splitting of surface-bound N<sub>2</sub>H<sub>4</sub> into surface-bound NH<sub>2</sub>NH and H on the rhodium (211) surface already carrying 1.7 cyclopentadienyl ligands per square nanometer, A = 1.78 nm² | rev-vdW-DF2 (remark: this method missed its lab check on clean surfaces' barriers; the search may have missed a lower arrangement of the layer) | transition-state energy relative to the adsorbed reactant: 0.64 eV | E<sub>a</sub> of the reverse step, with the products adsorbed apart as the reference: 1.12 eV